Relaxed structures from a DFT study of a free-standing 0.74 nm thick (111) film of Mo3Si (Pm-3n); 11 atomic layers, both faces Si-terminated

They can include metastable forms, forms that only their symmetry keeps from distorting, and reference structures, such as a clean host or a free molecule. Many lattices were held, and may come from another functional.

A film (15 Mo and 6 Si atoms), relaxed in PBEsol:
21
Lattice="6.9143 0 0 3.4571 5.9879 0 0 0 22.1" pbc="T T F"
Si 3.457 1.996 7.752
Mo 7.642 1.53 8.375
Mo 4.418 4.593 8.375
Mo 8.683 5.853 8.375
Si 6.914 3.992 8.998
Mo 2.506 0.522 9.622
Mo 5.209 1.91 9.622
Mo 2.656 3.556 9.622
Si 0 0 10.427
Mo 7.758 2.53 11.05
Mo 5.227 3.992 11.05
Mo 7.758 5.453 11.05
Si 3.457 1.996 11.673
Mo 1.752 0.086 12.478
Mo 5.964 1.474 12.478
Mo 2.656 4.428 12.478
Si 6.914 3.992 13.102
Mo 4.184 0.466 13.725
Mo 1.769 2.131 13.725
Mo 4.418 3.391 13.725
Si 0 0 14.348

A film (15 Mo and 6 Si atoms), relaxed in r2SCAN:
21
Lattice="6.9143 0 0 3.4571 5.9879 0 0 0 22.1" pbc="T T F"
Si 3.457 1.996 7.722
Mo 7.632 1.529 8.332
Mo 4.422 4.602 8.332
Mo 8.689 5.845 8.332
Si 6.914 3.992 8.986
Mo 2.504 0.523 9.605
Mo 5.209 1.907 9.605
Mo 2.658 3.558 9.605
Si 0 0 10.425
Mo 7.759 2.529 11.05
Mo 5.225 3.992 11.05
Mo 7.759 5.455 11.05
Si 3.457 1.996 11.675
Mo 1.752 0.089 12.495
Mo 5.961 1.473 12.495
Mo 2.658 4.426 12.495
Si 6.914 3.992 13.114
Mo 4.174 0.467 13.768
Mo 1.775 2.139 13.768
Mo 4.422 3.382 13.768
Si 0 0 14.378
